Computed values

Calculations on LaNi6Ge4 (P-6m2) with DFT-r2SCAN (remark: metallic, and in good metals electrons carry most of the heat) yield a Pugh ratio (K/G) of 2.73, a longitudinal wave velocity of 5.24 km/s, a sound velocity v$_{T}$ (shear mode) of 2.60 km/s, a mean sound velocity v$_{m}$ of 2.92 km/s, a θ$_{D}$ of 360 K and a minimal lattice thermal conductivity (k$_{min}$) of 1.0 W/m·K.
With DFT-r2SCAN, we obtain for fcc protactinium (remark: metallic, and in good metals electrons carry most of the heat) a Pugh ratio (K/G) of 2.90, a longitudinal wave velocity of 3.07 km/s, a sound velocity v$_{T}$ (shear mode) of 1.49 km/s, a mean sound velocity v$_{m}$ of 1.67 km/s, a θ$_{D}$ of 170 K and a minimal lattice thermal conductivity (k$_{min}$) of 0.39 W/m·K. Experiment gives Pa (I4/mmm) a Debye temperature of 185 K (single crystal, calorimetric, small-sample calorimetry).
With DFT-r2SCAN, we obtain for CoRu$_{3}$As$_{8}$ (P2/m, no. 10) a Pugh ratio (K/G) of 1.37, a longitudinal wave velocity of 6.19 km/s, a sound velocity v$_{T}$ (shear mode) of 3.76 km/s, a mean sound velocity v$_{m}$ of 4.16 km/s, a θ$_{D}$ of 486 K and a minimal lattice thermal conductivity (k$_{min}$) of 1.2 W/m·K.
Calculations on Ba3Ag4Al7 (C2/m) with DFT-r2SCAN (remark: metallic, and in good metals electrons carry most of the heat) yield a Pugh ratio (K/G) of 1.73, a longitudinal wave velocity of 3.74 km/s, a sound velocity v$_{T}$ (shear mode) of 2.14 km/s, a mean sound velocity v$_{m}$ of 2.37 km/s, a θ$_{D}$ of 243 K and a minimal lattice thermal conductivity (k$_{min}$) of 0.53 W/m·K.
With DFT-r2SCAN, we obtain for CuRh(SO$_{4}$)$_{2}$ (C2/m, no. 12) a Pugh ratio (K/G) of 2.46, a longitudinal wave velocity of 4.80 km/s, a sound velocity v$_{T}$ (shear mode) of 2.47 km/s, a mean sound velocity v$_{m}$ of 2.76 km/s, a θ$_{D}$ of 364 K and a minimal lattice thermal conductivity (k$_{min}$) of 1.1 W/m·K.
Calculations on La$_{2}$SnBi$_{6}$ (C2/m, no. 12) with r2SCAN+rVV10 (remark: metallic, and in good metals electrons carry most of the heat) yield a Pugh ratio (K/G) of 2.08, a longitudinal wave velocity of 2.65 km/s, a sound velocity v$_{T}$ (shear mode) of 1.43 km/s, a mean sound velocity v$_{m}$ of 1.60 km/s, a θ$_{D}$ of 150 K and a minimal lattice thermal conductivity (k$_{min}$) of 0.30 W/m·K.
Calculations on TiCoIrPt (Pmmm, no. 47) with DFT-r2SCAN (remark: metallic, and in good metals electrons carry most of the heat) yield a Pugh ratio (K/G) of 1.83, a longitudinal wave velocity of 5.30 km/s, a sound velocity v$_{T}$ (shear mode) of 2.98 km/s, a mean sound velocity v$_{m}$ of 3.32 km/s, a θ$_{D}$ of 411 K and a minimal lattice thermal conductivity (k$_{min}$) of 1.1 W/m·K.
With DFT-r2SCAN, we obtain for Sr$_{2}$CaPd$_{3}$Pt$_{6}$ (R$\bar{3}$m, no. 166) (remark: metallic, and in good metals electrons carry most of the heat) a Pugh ratio (K/G) of 2.48, a longitudinal wave velocity of 4.15 km/s, a sound velocity v$_{T}$ (shear mode) of 2.13 km/s, a mean sound velocity v$_{m}$ of 2.38 km/s, a θ$_{D}$ of 266 K and a minimal lattice thermal conductivity (k$_{min}$) of 0.66 W/m·K.